First-principles data

N on O's site in amorphous In-Ga-Zn oxide (In:Ga:Zn = 10:1:1), at an O site originally bonded to Zn at 2.03 Å, In at 2.13 Å, In at 2.16 Å, In at 2.37 Å by HISS (remark: a learned potential made the glass; not checked against measurements, and a related check on crystals missed; one site in one model; includes a lasting rearrangement of the glass) => E_CBM - E(+/-) 0.90 eV, E(+/-) - E_VBM 2.02 eV
interstitial H in amorphous In-Ga oxide (In:Ga = 1:1), 180-atom sample no. 7 by r2SCAN meta-GGA (remark: a learned potential made the glass; not checked against measurements; the RPA puts such levels lower in energy) => level depth E_C − ε(+1/-1) with each charge at its own most stable site (charge -1 limited to the hydride form) -1.22 eV, defect level +1/-1 below E_C (positive = below the CBM), with each charge state at its minimum-energy site -0.81 eV
N on O's site in amorphous InGaZnO4 of low density (5.24 g/cm³), at an O site originally bonded to Zn at 1.99 Å, Zn at 2.00 Å, In at 2.05 Å, In at 2.16 Å by HISS (remark: a learned potential made the glass; not checked against measurements, and a related check on crystals missed; a single hole may be bound too weakly; one site in one model) => E_CBM - E(+/0) 1.17 eV, E_CBM - E(0/-) 1.48 eV, E(+/0) - E_VBM 2.12 eV, E(0/-) - E_VBM 1.81 eV
substitutional N on the O site in amorphous In-Zn-O (In:Zn = 1:5), site: O, original first shell: 3 Zn at 2.02/2.04/2.05 Å + 1 In at 2.30 Å by DD-PBE0 (remark: a learned potential made the glass; not checked against measurements, and a related check on crystals missed; a single hole may be bound too weakly; one site in one model) => E_CBM - E(+/0) 0.58 eV, E_CBM - E(0/-) 1.13 eV, E(+/0) - E_VBM 2.13 eV, E(0/-) - E_VBM 1.57 eV
interstitial hydrogen in amorphous indium gallium zinc oxide (In:Ga:Zn = 3:1:2), mean across sites by HISS (remark: a learned potential made the glass; not checked against measurements) => charge transition level ε(+1/-1) below the CBM with the -1 state restricted to the hydride -0.75 eV
substitutional N at the O site in a-InGaZnO with In:Ga:Zn = 1:2:1, where the host O had bonds of 1.85 Å to Ga, 1.94 Å to Zn and 2.27 Å to In by HISS (remark: a learned potential made the glass; not checked against measurements, and a related check on crystals missed; a single hole may be bound too weakly; one site in one model) => E_CBM - E(+/0) 2.24 eV, E_CBM - E(0/-) 0.77 eV, E(+/0) - E_VBM 1.48 eV, E(0/-) - E_VBM 2.95 eV
O at an interstitial site in a-Ga2O3, mean across sites by HSE06 (relaxed in HSE06) (remark: a learned potential made the glass; not checked against measurements, and a related check on crystals missed) => E_CBM - E(0/-) 1.27 eV, E_CBM - E(-/2-) 2.07 eV, E(0/2-) - E_VBM 1.93 eV, E(0/-) - E_VBM 2.33 eV, E(-/2-) - E_VBM 1.52 eV
N on O's site in amorphous In-Ga oxide (In:Ga = 3:1), at an O site originally bonded to In at 2.06 Å, In at 2.07 Å, In at 2.10 Å by HISS (remark: a learned potential made the glass; not checked against measurements, and a related check on crystals missed; one site in one model) => E_CBM - E(+/-) 0.41 eV, E(+/-) - E_VBM 2.78 eV
interstitial O in amorphous In-Ga-Zn oxide (In:Ga:Zn = 3:2:1), at a site where it rests at charge 0 as a peroxide ion, with O bonded to In at 2.10 Å, In at 2.12 Å, and O bonded to Zn at 2.18 Å, In at 2.21 Å by HSE06 (relaxed in HSE06) (remark: a learned potential made the glass; not checked against measurements, and a related check on crystals missed; one site in one model; a lower form of another sort isn't counted) => E_CBM - E(0/-) 0.42 eV, E_CBM - E(-/2-) 1.29 eV, E(0/-) - E_VBM 1.87 eV, E(-/2-) - E_VBM 1.00 eV
interstitial O in amorphous In-Ga oxide (In:Ga = 2:1), at a site where it rests at charge 0 as a peroxide ion, with O bonded to In at 2.18 Å, In at 2.23 Å, In at 2.26 Å, and O bonded to In at 2.17 Å, In at 2.43 Å, In at 2.56 Å by HSE06 (relaxed in HSE06) (remark: a learned potential made the glass; not checked against measurements, and a related check on crystals missed; one site in one model) => E_CBM - E(0/-) 0.36 eV, E_CBM - E(-/2-) 1.25 eV, E(0/2-) - E_VBM 1.82 eV, E(0/-) - E_VBM 2.26 eV, E(-/2-) - E_VBM 1.37 eV
substitutional N at the O site in a-InGaZnO with In:Ga:Zn = 2:1:2, original O-site coordination: 1 Zn + 3 In at 2.01, 2.08, 2.19 and 2.24 Å, respectively by HSE06 hybrid DFT (remark: a learned potential made the glass; not checked against measurements, and a related check on crystals missed; a single hole may be bound too weakly; one site in one model) => E_CBM - E(+/0) 0.27 eV, E_CBM - E(0/-) 1.07 eV, E(+/0) - E_VBM 2.11 eV, E(0/-) - E_VBM 1.32 eV
CH3 on the nitrogen site in freestanding monolayer h-BN by dielectric-dependent range-separated hybrid r2SCAN (remark: the same atoms are lower as another defect; one charge is never the lowest in HSE06 (negative U); the conduction band edge is a weakly bound state; such values missed their lab check) => E_CBM - E(+/0) 7.43 eV, E_CBM - E(0/-) -0.01 eV